First-principles data

crystal, space group, case, functional, summed spin population Σρ(Ga) [electrons], summed spin population Σρ(O) [electrons], summed spin population Σρ(Os) [electrons]
beta-Ga2O3, C2/m, "Os on Ga's site, charge +2, spin 3/2, on the Ga site with 6 O at a mean 2.00 Å, about Cs symmetry", PBEsol on HSE06 geometries, 0.10, 1.03, 1.86